compound & symmetry & system & method & lattice constant a [Å] & cell parameter along the b axis [Å] & c-axis lattice parameter [Å] & crystal density [g/cm3] & ⟨dNN⟩ [Å] & smallest first-neighbour distance of silicon [Å] \\
\hline
GeSi2N4 & Pm, monoclinic & -2.4% biaxial strain parallel to (100) & DFT (LDA) & 7.763 & 2.881 & 7.542 & 4.146 & 1.726 & 1.704 \\